{"compound": "Sr3V2O6", "space_group": "#139", "method": "DFT-r2SCAN", "crystallographic density Dx [g/cc]": 5.115, "⟨dNN⟩ [angstrom]": 2.095, "a-axis length [angstrom]": 3.866, "unit-cell edge length c [angstrom]": 20.01, "mean distance d_avg of the 5 nearest atoms from the V site [angstrom]": 1.945}
{"compound": "Ti2PdTe3Se3", "space_group": "#146", "method": "r²SCAN+rVV10", "crystallographic density Dx [g/cc]": 6.100, "⟨dNN⟩ [angstrom]": 2.563, "a-axis length [angstrom]": 6.321, "unit-cell edge length c [angstrom]": 19.39, "mean distance d_avg of the 6 nearest atoms from the Ti site [angstrom]": 2.657}